{"formula": "monoclinic Ga4GeS4", "sg": "Cc", "xc": "HSE", "theoretical E_g^dir [eV]": 2.87}
{"formula": "trigonal potassium hexafluorostannate(IV)", "sg": "P31c", "xc": "HSE", "theoretical E_g^dir [eV]": 7.87, "theoretical fundamental gap including spin–orbit effects [eV]": 7.87}
{"formula": "rhombohedral Ca3NP", "sg": "R-3c", "xc": "HSE", "theoretical E_g^dir [eV]": 1.90}
{"formula": "trigonal BrClZr", "sg": "P-3m1", "xc": "r2SCAN+rVV10", "theoretical E_g^dir [eV]": 1.54}
{"formula": "LiF", "sg": "Fm-3m", "xc": "HSE", "theoretical E_g^dir [eV]": 11.67, "experimental value": "band gap = 13.6 eV (direct, at zone centre)"}
{"formula": "AlSiTe3", "sg": "P-31m", "xc": "HSE", "theoretical E_g^dir [eV]": 1.88}
{"formula": "monoclinic AuCaCl3", "sg": "P2/m", "xc": "PBE0", "theoretical E_g^dir [eV]": 6.03, "theoretical fundamental gap including spin–orbit effects [eV]": 5.42, "crystal density [g/cm^3]": 3.65}
{"formula": "cubic FGeN", "sg": "P213", "xc": "HSE", "theoretical E_g^dir [eV]": 3.44}
{"formula": "Cr2SeSBr2", "sg": "Pmm2", "xc": "HSE", "theoretical E_g^dir [eV]": 1.36}
{"formula": "triclinic Br2IInPb", "sg": "P-1", "xc": "BEEF-vdW", "theoretical E_g^dir [eV]": 2.49}
{"formula": "orthorhombic Cl2Ge2Se3", "sg": "Imm2", "xc": "HSE", "theoretical E_g^dir [eV]": 1.96}
{"formula": "cubic AsLuO6Ra2", "sg": "Fm-3m", "xc": "r²SCAN", "theoretical E_g^dir [eV]": 3.39}